According to PBEsol on r2SCAN+rVV10 geometries, a free-standing (100) slab of polar orthorhombic (Pca21) Hf0.5Zr0.5O2 with 6 cation layers (polar axis c, Hf and Zr in alternating planes, 1×2 cell, bare, doped with 2 Dy for Hf and 1 O vacancy per 51 Å² cell, dopants in the outermost cation layer at the face with the lower vacuum level before doping) (remark: not checked against measurements; the doped film is only metastable) has a solution energy per Dy, taking up bixbyite Dy2O3 and giving off monoclinic HfO2 of 0.092 eV per Dy and a vacuum-level shift on doping at the face where the level was initially higher minus that at the face where it was initially lower of 0.93 eV.